DFT results

K12TaO6 in R-3 was studied in r²SCAN, where its magnetization M equals 0.00 μB/atom.
Within r²SCAN, rhombohedral C2 N1 O1 Ti4 in R3̄m, rhombohedral is found to have a magnetization M of 0.00 μB/atom.
tetragonal Au2 Pa1 Sn1 in I4/mmm, tetragonal was studied in r²SCAN, where its magnetization M equals 0.00 μB/atom.
rhombohedral N3 Ta1 Ti1 in R3̄, rhombohedral was studied in r²SCAN, where its magnetization M equals 0.00 μB/atom.
Within r²SCAN, tetragonal Nb5 O9 Sr2 in P4/mmm, tetragonal is found to have a magnetization M of 0.00 μB/atom.
Within GGA-PBEsol, Ta4Al2C5 in P-3m1 is found to have a magnetization M of 0.00 μB/atom.
Within r²SCAN, monoclinic Hg3 Li8 Mg4 P8 Zn1 in Pm, monoclinic is found to have a magnetization M of 0.00 μB/atom.
Within HSE, Li2NiGeO4 in C2/m is found to have a magnetization M of 0.00 μB/atom.
orthorhombic K1 S1 Tl1 in Pnma, orthorhombic was studied in GGA-PBEsol, where its magnetization M equals 0.00 μB/atom.
monoclinic O12 Pb4 Ti1 Zr3 in P2₁, monoclinic was studied in HSE, where its magnetization M equals 0.00 μB/atom.
Within r²SCAN, hexagonal Dy1 S6 Ta3 in P6₃22, hexagonal (remark: 4f moments left out) is found to have a magnetization M of 0.00 μB/atom.
Within r²SCAN+rVV10, tetragonal Ba1 Te7 Tl4 in P4/mbm, tetragonal is found to have a magnetization M of 0.00 μB/atom.